DFT results

Formula; Symmetry; Functional; Formation energy [eV per atom]
praseodymium scandium borate (PrSc₃(BO₃)₄); C2/c; r2SCAN; -3.28
Sr-Pt-Al compound Sr₂Pt₂Al₃; C2/m; r2SCAN; -0.89
C₄H₈O₂S₂; P2₁/c; r2SCAN+rVV10; -0.28
Ag₂SbSe₃; Cmc2₁; r2SCAN+rVV10; -0.07
Pt-Cu compound Pt₂Cu₅; C2/c; r2SCAN; -0.12
Sc₆BiSe₂S₃; C2/m; r2SCAN; -1.76
TiTa; P21/m; r2SCAN; 0.05
In-Ga-Al compound InGa₂Al₂; P4/mbm; r2SCAN; 0.11
LaCoN₃ (lanthanum cobalt nitride); Cmmm; r2SCAN; -0.58
La4IrPtAg2; P2/m; r2SCAN; -0.64
Si; Cmcm; r2SCAN; 0.13
C₁₂H₁₂AgK₅N₂O₂₂S₄; P1̄; r2SCAN+rVV10; -0.93
Y-Au-Ga compound Y₃Au₄Ga₇; C2/m; r2SCAN; -0.68
Sr₂CaAs₂ (strontium calcium arsenide); P3̄m1; r2SCAN+rVV10; -1.30
Li₂TlInCl₆ (lithium thallium indium chloride); R3̄; r2SCAN+rVV10; -1.67
SrZnF₄ (strontium zinc fluoride); P2₁/c; r2SCAN; -3.40
YLiSeS; R3m; r2SCAN; -2.04
Li3NpSn2S6; C2/m; r2SCAN; -1.18
Y-Co-Al compound YCo₂Al₅; Immm; r2SCAN; -0.44
TiCrMn; Amm2; r2SCAN; -0.01
RbTlSnF₆ (rubidium thallium tin fluoride); P3̄1c; r2SCAN; -2.70
Li3NiCo2O6; C2/m; r2SCAN+U; -1.62
Sm6IrO12; R-3; r2SCAN; -3.16
CaAcPTe; R3m; r2SCAN+rVV10; -1.79